Computed values

With HSE, we obtain for a neutral zirconium-site vacancy (VZr) (next to 8 In, 1 Mg and 3 Zr) in MgZr5In6 [P-1] (24-atom cell) a mean density of states in a window of roughly ±0.4 eV centred on EF of 0.418 states/eV per atom.